Calculated properties

DFT-r2SCAN run on LiZnVO₄ (I2₁2₁2₁, #24) finished: net magnetic moment = 0.00 μB per atom